Calculated properties

Compound	Space group	Functional	Result
La4PSbBi2	P2/m	optB88-vdW	N(E) within ~0.4 eV of EF 0.223 states/eV per atom
InAg₄Au	No. 10	DFT-r2SCAN	N(E) within ~0.4 eV of EF 0.297 states/eV per atom
V₃TaS₄Se₄	No. 156	DFT (LDA)	N(E) within ~0.4 eV of EF 0.671 states/eV per atom; spin polarization ratio near the Fermi energy -9.27 %; largest single-site spin moment (m_max) 0.651 Bohr magnetons
ZrTiPSe2	P2/m	vdW-DF3-opt1	N(E) within ~0.4 eV of EF 0.390 states/eV per atom; Ti₂PSe₂–Zr₂PSe₂ mixing energy (R3̄m endmembers as reference) 26.99 meV/atom
CaIn2Zn2	Fmmm	rMS-RPBEl	N(E) within ~0.4 eV of EF 0.373 states/eV per atom
CoLuSi	No. 129	rev-vdW-DF2	N(E) within ~0.4 eV of EF 0.755 states/eV per atom
Pb₃BiZr₄La₄	No. 107	DFT-PBEsol	N(E) within ~0.4 eV of EF 1.196 states/eV per atom; GH 18.65 GPa; Young's modulus (Voigt–Reuss–Hill average) 51.07 GPa; ω_max(Γ) of the simulation cell 186.2 cm-1; LaZrBi–LaZrPb mixing energy (P4/nmm endmembers as reference) -1.647 meV/atom; VRH Poisson's ratio 0.369
CrV₅	No. 65	r2SCAN+rVV10	N(E) within ~0.4 eV of EF 1.315 states/eV per atom
W4Si7Ge	Imm2	BLYP	N(E) within ~0.4 eV of EF 0.144 states/eV per atom
CuPt4	Fmmm	DFT-r2SCAN	N(E) within ~0.4 eV of EF 1.228 states/eV per atom; ω_max(Γ) of the simulation cell 226.4 cm-1
Cu₃CrTe₂Se₂	No. 35	MS-B86bl	N(E) within ~0.4 eV of EF 0.429 states/eV per atom; spin polarization ratio near the Fermi energy 39.06 %; largest single-site spin moment (m_max) 1.926 Bohr magnetons; CrCu₃Se₄–CrCu₃Te₄ mixing energy (P4̄3m endmembers as reference) 2.96 meV/atom
InTi₄	No. 71	TPSS	N(E) within ~0.4 eV of EF 1.304 states/eV per atom
Sc₄As₃Te	No. 65	r2SCAN+SOC	N(E) within ~0.4 eV of EF 0.298 states/eV per atom
Au₄SnSiBi₄	No. 6	DFT-PBEsol	N(E) within ~0.4 eV of EF 0.453 states/eV per atom; GH 11.82 GPa; Young's modulus (Voigt–Reuss–Hill average) 33.44 GPa; ω_max(Γ) of the simulation cell 314.1 cm-1; Au₂SnBi₂–Au₂SiBi₂ mixing energy (P21/m endmembers as reference) 12.67 meV/atom; VRH Poisson's ratio 0.414
AlV	No. 65	r2SCAN+SOC	N(E) within ~0.4 eV of EF 0.647 states/eV per atom
ordered Ta₀.₅Nb₀.₅Te	No. 189	DFT-HSE06	N(E) within ~0.4 eV of EF 0.549 states/eV per atom; GH 75.56 GPa; Young's modulus (Voigt–Reuss–Hill average) 192.5 GPa; ω_max(Γ) of the simulation cell 243.3 cm-1; NbTe–TaTe mixing energy (P6̄m2 endmembers as reference) -5.468 meV/atom; VRH Poisson's ratio 0.274
Au₄Ta	No. 12	WC	N(E) within ~0.4 eV of EF 0.650 states/eV per atom
NbWS₂TeSe	No. 6	vdW-DF-cx	N(E) within ~0.4 eV of EF 0.408 states/eV per atom
Ga₂Ta	No. 123	AM05	N(E) within ~0.4 eV of EF 0.518 states/eV per atom
Nb3Cu2AuZn6	Cmmm	DFT (LDA)	N(E) within ~0.4 eV of EF 0.406 states/eV per atom
Cu₂Ir₂WMo₃	No. 21	r2SCAN+SOC	N(E) within ~0.4 eV of EF 0.884 states/eV per atom; W₂IrCu–Mo₂IrCu mixing energy (I4/mmm endmembers as reference) -2.062 meV/atom
Ta₂TiC₃	No. 12	DFT-r2SCAN	N(E) within ~0.4 eV of EF 0.290 states/eV per atom
Pd2Au7	P-31m	MS1	N(E) within ~0.4 eV of EF 0.385 states/eV per atom
Sc6N3SO2	C2/m	DFT-PBEsol	N(E) within ~0.4 eV of EF 0.281 states/eV per atom; GH 121.9 GPa; Young's modulus (Voigt–Reuss–Hill average) 297.1 GPa; ω_max(Γ) of the simulation cell 577.6 cm-1; Sc₂NO–Sc₂NS mixing energy (R3̄m endmembers as reference) 78.08 meV/atom; VRH Poisson's ratio 0.218